Computed values

non-crystalline SiO2 with 4.1 surface OH groups per square nanometer, tetrakis(dimethylamido)hafnium adsorbed on a full inhibitor layer of bis(dimethylamino)dimethylsilane (bound by SiMe2(NMe2)2 + H* → SiC4H12N* + C2H7N; 2.1 per nm²), 1.45 nm² supercell, gas pressure 10 Pa; transition-state theory on rev-vdW-DF2//r2SCAN+rVV10 (remark: not checked against measurements; one patch of a glass that a learned potential made; the slab has a lower form; with estimated vibrations); log10 of the equilibrium fractional coverage of the molecular (non-dissociated) precursor state at 250 °C, ignoring its reactions -10.0
β-Si3N4(0001) surface terminated with 6.0 OH nm⁻² and 6.0 NH nm⁻², trichloro(cyclopentadienyl)hafnium adsorbed, 1.50 nm² supercell, gas pressure 10 Pa; transition-state theory on ωB97M-V//r2SCAN+rVV10 (remark: not checked against measurements; includes a surface proton's move; the slab has a lower form); log10 of the equilibrium fractional coverage of the molecular (non-dissociated) precursor state at 250 °C, ignoring its reactions -2.8
bare W(110) surface, MoCl5 adsorbed on a full inhibitor layer of trichloro(propyl)silane (bound by Si(nPr)Cl3 → SiC3H7* + 3 Cl*; 1.3 per nm²), less one molecule per cell,, 1.48 nm² supercell, gas pressure 10 Pa; transition-state theory on optB88-vdW//r2SCAN+rVV10 (remark: not checked against measurements; the inhibitors move aside, over an unknown barrier; with estimated vibrations); log10 of the equilibrium fractional coverage of the molecular (non-dissociated) precursor state at 400 °C, ignoring its reactions 0.0
bare Ru(0001), TaCl5 adsorbed on a full inhibitor layer of aniline (bound by aniline → C6H6N* + ½ H2; 1.9 per nm²), less one molecule per cell,, 1.57 nm² cell, gas at 10 Pa; transition-state theory on r2SCAN+rVV10 (remark: not checked against measurements; with estimated vibrations); log10 of the equilibrium fractional coverage of the molecular (non-dissociated) precursor state at 400 °C, ignoring its reactions 0.0